When Fe substituting for Si in Cu2SiS3 (Cmc21) (1 in 6) is calculated with DFT (PBEsol), the total magnetic moment per cell is 3.993 Bohr magnetons and the maximum spin magnetic moment on a single atom is 2.881 Bohr magnetons.
When Hf substituting for Ga (site 2 of 2) in γ-GaSe (R3m) (1 in 14) is calculated with PBEsol+SOC, the total magnetic moment per cell is 0.980 Bohr magnetons, the maximum spin magnetic moment on a single atom is 0.386 Bohr magnetons and the largest single-atom μ_orb (magnitude) is 0.118 Bohr magnetons.
When a neutral Zn antisite on the Al site (site 2 of 2) in ZnAl2SnO6 (R3) (periodic cell with 40 atoms) is calculated with DFT (PBEsol), the total magnetic moment per cell is 1 Bohr magnetons and the maximum spin magnetic moment on a single atom is 0.093 Bohr magnetons.
We ran r2SCAN meta-GGA on a neutral P vacancy (site 2 of 4) in CdAl4P4Se (R3m) (40-atom cell) (remark: doubtful: the moment doesn't fit the electron count, so bands are partly filled on this k-mesh) and found that its total magnetic moment per cell is 0.778 Bohr magnetons and its maximum spin magnetic moment on a single atom is 0.076 Bohr magnetons.
When Er substituting for Ta in Ta2O5 (Cmmm) (1 in 12) is calculated with MS1, the total magnetic moment per cell is 5 Bohr magnetons and the maximum spin magnetic moment on a single atom is 3.065 Bohr magnetons.
We ran DFT (PBEsol) on a Br-on-Cl substitution (1-fold site) in diaboleite (H4Pb2CuO4Cl2) (substituted fraction x = 1/4) and found that its total magnetic moment per cell is 1.999 Bohr magnetons and its maximum spin magnetic moment on a single atom is 0.601 Bohr magnetons.
When a Hf-on-Nb substitution (6-fold site) in Ba2Nb2O7 (Cmc21) (substituted fraction x = 1/8) is calculated with r2SCAN meta-GGA, the total magnetic moment per cell is 1 Bohr magnetons and the maximum spin magnetic moment on a single atom is 0.494 Bohr magnetons.
When a Sn-on-Ni substitution in ilmenite NiTiO3 (25% Sn doping) is calculated with DFT (PBEsol) (remark: not the ground state), the total magnetic moment per cell is 6 Bohr magnetons and the maximum spin magnetic moment on a single atom is 1.520 Bohr magnetons.
We ran DFT (PBEsol) on F substituting for O (3-fold site) in NiZnGeO4 (Cmcm) (4.17% F) (remark: not the ground state) and found that its total magnetic moment per cell is 11.07 Bohr magnetons and its maximum spin magnetic moment on a single atom is 1.528 Bohr magnetons.
When a Br-on-S substitution (site 1 of 2) in Hf3ZrS2Se6 (P3m1) (substituted fraction x = 1/8) is calculated with rVV10 (remark: doubtful), the total magnetic moment per cell is 0.454 Bohr magnetons and the maximum spin magnetic moment on a single atom is 0.074 Bohr magnetons.
When a neutral Na vacancy (site 1 of 2) in Na2ScCrSe4 (P2/m) (32-atom cell) is calculated with r2SCAN+rVV10 (remark: doubtful: the moment doesn't fit the electron count, so bands are partly filled on this k-mesh), the total magnetic moment per cell is 11.44 Bohr magnetons and the maximum spin magnetic moment on a single atom is 3.083 Bohr magnetons.
We ran WC on a Co-on-Hg substitution in stannite Cu2HgGeS4 (I-42m) (substituted fraction x = 1/4) and found that its total magnetic moment per cell is 3.003 Bohr magnetons and its maximum spin magnetic moment on a single atom is 2.095 Bohr magnetons.